According to r2SCAN+rVV10, Sr2CaPt (#63) has an absolute value of the nuclear quadrupole coupling constant of calcium of 2.66 MHz and a highest nuclear quadrupole resonance frequency of calcium of 0.564 MHz.
According to r2SCAN, Y2AgIn2 (#127) has an absolute value of the nuclear quadrupole coupling constant of indium of 270 MHz and a highest nuclear quadrupole resonance frequency of indium of 44.9 MHz.